At the r2SCAN+rVV10 level, an individual Y atom on the (100) surface of Ir shows a shortest distance to an Ir atom at the most stable adsorption site of 2.79 Å, a height above the topmost atom of the clean surface at the most stable adsorption site of 2.04 Å, a net Bader charge at the lowest-energy adsorption site of 1.65 e and an absolute value of the Hirshfeld-projected spin moment on the adatom, most stable site of 0.00 μ_B.
According to r2SCAN+rVV10, a single W adatom on W(110) with Ir in a quarter of its top layer (remark: the added element's arrangement is assumed) has a shortest distance to an Ir atom at the most stable adsorption site of 2.42 Å, a height above the topmost atom of the clean surface at the most stable adsorption site of 1.57 Å, a net Bader charge at the lowest-energy adsorption site of 0.06 e and an absolute value of the Hirshfeld-projected spin moment on the adatom, most stable site of 0.00 μ_B.